Simulation summary

| formula | space group | system | method | result |
|---|---|---|---|---|
| RhIr<sub>2</sub>Mo | Cmcm | Cu at the Rh position, 1 of 8 replaced | r2SCAN | a-axis lattice constant 5.491 Å; b lattice parameter 9.468 Å; cell length c 4.374 Å; average distance from the dopant site to its 12 nearest neighbors 2.714 Å; volume change per atom -0.277 % |
| ZnCu<sub>2</sub>SiSe<sub>2</sub>Te<sub>2</sub> | C2 | As at the Te position, 1 of 12 replaced | r2SCAN | a-axis lattice constant 12.78 Å; b lattice parameter 5.723 Å; cell length c 5.719 Å; average distance from the dopant site to its 4 nearest neighbors 2.361 Å; volume change per atom -1.019 % |